DFT results

Crystal; Space group; System; Functional; Remark; Result
Ga2N4SnZn; Pmm2; neutral missing N atom (next to 2 Ga and 2 Zn), 32-atom cell, chemical potentials of the pure elements; DFT (PBEsol); -; energy of formation 2.21 eV
CaLaAgTe3; P21/m; -; r²SCANh; -; theoretical energy band gap 1.50 eV
As2GeTe4; R-3m; Mn-on-Te substitution (3-fold site), site fraction 1/16; rev-vdW-DF2; doubtful: the moment doesn't fit the electron count, so bands are partly filled on this k-mesh; "total spin magnetic moment of the cell 2.863 Bohr magnetons; maximum local spin moment 3.059 Bohr magnetons"
Cl6IrMgRb; P312; neutral F interstitial, 27 atoms/cell; r2SCAN meta-GGA; -; largest displacement of a host atom 2.417 Å
ordered In0.5Al0.5Se; I4/mcm; (100) facet, t_film = 12.2 Å; DFT (PBEsol); -; work function 5.04 eV
tilasite (AsCaFMgO4); -; Bi-on-Ca substitution, site fraction 1/4; HSE06 hybrid DFT; -; "theoretical largest gap near EF 3.736 eV; theoretical HOMO-LUMO gap 2.024 eV; total spin magnetic moment of the cell 1 Bohr magnetons; maximum local spin moment 0.278 Bohr magnetons"
Al3CoRhRu; P3m1; (11-20) facet, t_film = 8.3 Å; DFT (PBEsol); -; E_surf 2.52 J m⁻²
N2Rb2Te; C2/c; neutral missing Rb atom, 30-atom cell, chemical potentials of the pure elements; PET-OMat-S (machine-learned potential); -; energy of formation 1.88 eV
Ag2Al2Y; Cmme; Zn-on-Al substitution (5-fold site), site fraction 1/12; PET-MAD-S 1.6 (machine-learned potential); -; substitution energy E_sub 0.30 eV
Fe4Pd3Pt; Cmmm; neutral missing Pd atom (site 1 of 3), 32 atoms/cell; PBEsol+DMFT; -; "max. long-lived d moment (PM state) 2.807 Bohr magnetons; maximum instantaneous local moment of a d shell 2.955 Bohr magnetons"
ordered In0.8Ga0.2As0.8Sb0.2; Imm2; -; r2SCAN meta-GGA; -; "unit cell dimension a 4.327 Å; b lattice parameter 4.329 Å; length of lattice vector c 30.51 Å; ρ_calc 5.522 g/cm³; nearest-neighbor distance averaged over all atoms 2.624 Å; shortest interatomic contact 2.526 Å"
InSiTe3; P-31m; -; HSE06 hybrid DFT; -; "theoretical largest gap near EF 0.968 eV; theoretical HOMO-LUMO gap 0.968 eV"
C7NTa4Ti4; I-42m; intermediate pair configuration; r²SCAN+SOC; doubtful: it includes the strain energy of another functional's geometry; pair interaction energy (negative = attractive) 0.147 eV
Pd3PtSe4Te4; Cm; -; HSE06+D3(BJ); -; theoretical energy band gap 0.00 eV
AlCa2Sr; P4/mmm; (110) facet, t_film = 10.7 Å; HSE06 hybrid DFT; -; work function 2.74 eV
MoTa8; I4/mmm; neutral C interstitial, 27-atom cell, chemical potentials of the pure elements; HSE06 hybrid DFT; doubtful: it includes the strain energy of another functional's geometry; energy of formation -1.35 eV
SrRuP; P4/nmm; neutral P vacancy, 24-atom cell, from the pure elements; r2SCAN meta-GGA; -; energy of formation 5.00 eV
Al3CuIr2Ru2; R-3m; (10-10) facet, t_film = 6.1 Å; DFT-LDA; -; average DOS within approximately ±0.2 eV of the Fermi level 1.014 states/eV per atom
C4MoSi3; Cm; (010) facet, t_film = 6.1 Å; DFT (PBEsol); -; E_surf 2.21 J m⁻²
TaZn3; P6_3/mmc; (0001) facet, t_film = 6.7 Å; r2SCAN meta-GGA; -; work function 4.36 eV
ordered In0.2Ga0.6Al0.2N; Imm2; neutral missing N atom (site 1 of 5), 50-atom cell, chemical potentials of the pure elements; r2SCAN meta-GGA; -; energy of formation 4.83 eV
AuCa2Mg; P4/mmm; (110) facet, t_film = 7.6 Å; r2SCAN meta-GGA; doubtful; average DOS within approximately ±0.2 eV of the Fermi level 0.820 states/eV per atom
ordered InP0.5As0.5; Pmn2_1; (100) facet, t_film = 4.2 Å; r2SCAN meta-GGA; -; E_surf 0.53 J m⁻²
CNSc8Si4; Cmmm; -; MS-PBEl; -; average DOS within approximately ±0.4 eV of the Fermi level 0.524 states/eV per atom